First-principles data

compound	symmetry	case	functional	result
LaB6	Pm-3m	(111) surface, 11.9 Å film	DFT (PBEsol)	⟨d$_{NN}$⟩ 1.832 Å; film thickness t from the outermost nuclear positions 10.26 Å; shortest interatomic distance 1.614 Å
ordered In$_{0.5}$Ga$_{0.5}$P$_{0.5}$Sb$_{0.5}$(11$\bar{2}$0)	R3m, #160	6.3 Å thick film	DFT (PBEsol)	⟨d$_{NN}$⟩ 2.502 Å; film thickness t from the outermost nuclear positions 5.169 Å; shortest interatomic distance 2.370 Å
Pb2SSe	R-3m	(11-20) surface, 6.5 Å film	DFT (PBE)	⟨d$_{NN}$⟩ 2.921 Å; film thickness t from the outermost nuclear positions 4.288 Å; shortest interatomic distance 2.873 Å
ordered W$_{0.5}$Mo$_{0.5}$O$_2$	Cm, #8	2D slab, 2-layer slab	PBE+D3(BJ)	⟨d$_{NN}$⟩ 2.037 Å; thickness between the outermost atoms 7.500 Å; mean interlayer d-spacing 5.031 Å
Fe$_3$Ni$_2$(0001)	R$\bar{3}$m, #166	4.0 Å thick film	DFT (PBEsol)	⟨d$_{NN}$⟩ 2.308 Å; film thickness t from the outermost nuclear positions 2.713 Å; shortest interatomic distance 2.268 Å
ordered Mg$_{0.25}$Cd$_{0.25}$Zn$_{0.5}$S(11$\bar{2}$0)	P3m1, #156	3.9 Å thick film	DFT (PBEsol)	⟨d$_{NN}$⟩ 2.284 Å; film thickness t from the outermost nuclear positions 2.496 Å; shortest interatomic distance 2.240 Å
TiNbGe$_2$Si$_2$(100)	C2, #5	6.4 Å thick film	DFT (PBEsol)	⟨d$_{NN}$⟩ 2.571 Å; film thickness t from the outermost nuclear positions 4.622 Å; shortest interatomic distance 2.504 Å
Hf$_4$CN$_2$(100)	I4/mmm, #139	6.7 Å thick film	DFT-LDA	⟨d$_{NN}$⟩ 2.186 Å; film thickness t from the outermost nuclear positions 4.652 Å; shortest interatomic distance 2.121 Å